Simulation summary

DFT (r2SCAN) run on 2H-aluminum nitride, Hf incorporated on the Al sublattice paired with Ge incorporated on the Al sublattice, charge 0, atom: Hf with 4 N at 2.00 to 2.11 Å, part of the defect finished: ground-state Bader charge of Hf = 2.22 e
DFT (r2SCAN) run on Ti2AlC (P63/mmc), Hf migration by the vacancy mechanism, on Al's site, paired with a vacancy of Al finished: Bader charge of Hf in the lowest-energy configuration = -0.03 e, μ(Hf) in the lowest-energy state = 0.28 μB, relaxation volume in the lowest-energy state = 3.8 Å3, shortest Hf-Ti distance in the lowest-energy state = 2.91 Å, shortest Hf-Al distance in the lowest-energy state = 3.03 Å
r2SCAN on r2SCAN+rVV10 geometries run on hydroxyl-covered monoclinic HfO2(-111) with OH densities of 2.3 nm⁻² (terminal) and 2.3 nm⁻² (bridging), surface Hf atom (bonded to 7 O; 1.6 Å below the adsorbate-free surface's top heavy atom) beside intact adsorbed GeCl4, surface coverage 0.76 nm⁻² (remark: at best metastable, as a reacted form is lower) finished: ground-state Bader charge of Hf = 2.69 e, Bader charge of Hf with the core hole (hole charge included) = 2.83 e